Compound; Space group; System; Method; Formation energy [eV per atom]; observed
CuReN2; P63/mmc; no spin; r2SCAN; -0.17; -
CuBaSb; No. 194; -; r2SCAN+rVV10; -0.84; -
In3Cs2; No. 139; -; r2SCAN; -0.31; -
PtNb7; No. 210; -; r2SCAN; -0.25; -
MnPd2Te; Fm-3m; -; r2SCAN; -0.29; -
half-Heusler IrTiAs; -; -; r2SCAN; -0.97; -
Y3GeC; Pm-3m; -; r2SCAN+rVV10; -0.68; -
ScS; No. 187; -; r2SCAN; -2.02; ScS (NaCl type, Fm-3m): formation enthalpy -413 kJ/mol (298 K)
AgHgPS4; Pc; -; r2SCAN; -0.26; -
Sr2BH4I3; No. 6; -; r2SCAN; -1.11; -
Sn2Fe3Sb; No. 191; -; r2SCAN; 0.07; -
Lu2Au; Pnma; -; r2SCAN; -0.71; -